First-principles data

r2SCAN predicts that N_O near the a-Al2O3/a-InGaZn4O7 interface (5.2 Å into the amorphous Al2O3 from interface 1, at a site bonded to 3 Al) (remark: one site in one model; shallow levels aren't counted) has a stable defect charge at EF − EV = 0, with EV that of a-InGaZn4O7 of 1 e and a stable charge state with the Fermi level at the conduction band minimum of a-InGaZn4O7 of -1 e.